{"formula": "RbCu15ZnBe7Ge8Te32", "sg": "P1", "xc": "HSEsol", "volume [Å³ per atom]": 25.8}
{"formula": "Sr3GeO6", "sg": "Cmc21", "xc": "r2SCAN+rVV10", "hole self-trapping energy [eV]": 0.96, "depth of the self-trapped hole's level [eV]": 2.32}
{"formula": "(110)-oriented PtBa3O surface", "sg": "Pm-3m", "xc": "r2SCAN+rVV10", "remark": "perhaps lowered by a distortion", "surface energy [J/m²]": 0.55}
{"formula": "(001)-oriented Fe2MnB surface", "sg": "Pnma", "xc": "r²SCAN", "surface energy [J/m²]": 2.60}
{"formula": "Co5Au2Al6", "sg": "I4/mmm", "xc": "r²SCAN", "net moment [μB per atom]": 0.08}
{"formula": "Ru7Zr8FeNiTe8", "sg": "F-43m", "xc": "r2SCAN+rVV10", "net moment [μB per atom]": 0.00}
{"formula": "MgLiB3C3", "sg": "P6322", "xc": "HSE", "calculated band gap [eV]": 1.68}
{"formula": "InTlCl2", "sg": "P213", "xc": "r2SCAN+rVV10", "energy of formation [eV per atom]": -1.10}
{"formula": "Ba2LaFe2O6F", "sg": "P4/nmm", "xc": "r2SCAN+U", "energy of formation [eV per atom]": -2.86}
{"formula": "Al2Ca4Sb2Se3", "sg": "P-3m1", "xc": "HSE", "calculated band gap [eV]": 0.84}
{"formula": "Hf2CrN4", "sg": "P63/mmc", "xc": "r²SCAN", "remark": "the magnetic order is undecided", "net moment [μB per atom]": 0.27}
{"formula": "AlBiSr2O6", "sg": "Fm-3m", "xc": "r²SCAN", "bulk modulus [GPa]": 156}